Sr2Mg6Zn3 in P-62m; DFT (PBEsol); volume: 25 Å^3/atom
Hf2Zr2VS10 in P3m1; r²SCAN+D3(BJ); maximum local spin moment: 1.352 μ_B